Calculated properties

non-polar Pbcn phase of HfO<sub>2</sub> with 12.5% of the cations replaced by Pr and 3.12% of the O sites vacant for charge compensation, zero external stress, random alloy modelled by one Hf<sub>28</sub>Pr<sub>4</sub>O<sub>62</sub> SQS
functional: r²SCAN+rVV10
remark: not checked against measurements
shortest edge of the pseudocubic cell: 5.058 Å
middle edge of the pseudocubic cell: 5.177 Å
longest edge of the pseudocubic cell: 5.510 Å

Pbcn-phase Hf<sub>0.5</sub>Zr<sub>0.5</sub>O<sub>2</sub> with Zn and W substituting 6.25% and 6.25% of the cations, respectively, zero external stress, random alloy modelled by one Hf<sub>14</sub>Zr<sub>14</sub>Zn<sub>2</sub>W<sub>2</sub>O<sub>64</sub> SQS
functional: PBEsol
remark: not checked against measurements
shortest edge of the pseudocubic cell: 4.916 Å
middle edge of the pseudocubic cell: 5.182 Å
longest edge of the pseudocubic cell: 5.692 Å

t-phase Hf<sub>0.5</sub>Zr<sub>0.5</sub>O<sub>2</sub> (space group P42/nmc) with 12.5 cation% Ti, in-plane cell vectors of the polar phase's (111) plane scaled by +2% biaxial strain, own orientation of lowest energy, one special quasi-random Hf<sub>14</sub>Zr<sub>14</sub>Ti<sub>4</sub>O<sub>64</sub> cell
functional: r²SCAN+rVV10
remark: not checked against measurements; the tetragonal cell is distorted, and is tetragonal only on average
shortest edge of the pseudocubic cell: 5.036 Å
middle edge of the pseudocubic cell: 5.075 Å
longest edge of the pseudocubic cell: 5.268 Å

tetragonal (P42/nmc) ZrO<sub>2</sub>:Sc,H with Sc at a cation-site fraction of 6.25% and H at an anion-site fraction of 3.12%, zero external stress, random alloy modelled by one Zr<sub>30</sub>Sc<sub>2</sub>O<sub>62</sub>H<sub>2</sub> SQS
functional: r2SCAN
remark: not checked against measurements
shortest edge of the pseudocubic cell: 5.087 Å
middle edge of the pseudocubic cell: 5.087 Å
longest edge of the pseudocubic cell: 5.214 Å

antipolar Pbca phase of HfO<sub>2</sub> with La and V substituted on 9.38% and 9.38% of the cation sites, respectively, zero external stress, random alloy modelled by one Hf<sub>26</sub>La<sub>3</sub>V<sub>3</sub>O<sub>64</sub> SQS
functional: r²SCAN+rVV10
remark: not checked against measurements
shortest edge of the pseudocubic cell: 5.027 Å
middle edge of the pseudocubic cell: 5.086 Å
longest edge of the pseudocubic cell: 5.243 Å

Ti:HfO<sub>2</sub> in the antipolar Pbca phase, 12.5 cation% Ti, in-plane cell vectors of the polar phase's (001) plane scaled by 0% biaxial strain, own orientation of lowest energy, one special quasi-random Hf<sub>28</sub>Ti<sub>4</sub>O<sub>64</sub> cell
functional: PBEsol
remark: not checked against measurements
shortest edge of the pseudocubic cell: 4.977 Å
middle edge of the pseudocubic cell: 5.001 Å
longest edge of the pseudocubic cell: 5.208 Å

La/Mo co-substituted Hf<sub>0.5</sub>Zr<sub>0.5</sub>O<sub>2</sub> (monoclinic, P21/c) with cation fractions of 12.5% and 6.25%, respectively, zero external stress, random alloy modelled by one Hf<sub>13</sub>Zr<sub>13</sub>La<sub>4</sub>Mo<sub>2</sub>O<sub>64</sub> SQS
functional: LDA
remark: not checked against measurements; the monoclinic phase is strongly distorted
shortest edge of the pseudocubic cell: 5.124 Å
middle edge of the pseudocubic cell: 5.158 Å
longest edge of the pseudocubic cell: 5.378 Å

strontium and tungsten co-doped tetragonal-phase HfO<sub>2</sub> (P42/nmc), at 6.25% and 6.25% of cation sites, respectively, zero external stress, random alloy modelled by one Hf<sub>28</sub>Sr<sub>2</sub>W<sub>2</sub>O<sub>64</sub> SQS
functional: r2SCAN
remark: not checked against measurements; the tetragonal cell is distorted, and is tetragonal only on average
shortest edge of the pseudocubic cell: 5.127 Å
middle edge of the pseudocubic cell: 5.141 Å
longest edge of the pseudocubic cell: 5.166 Å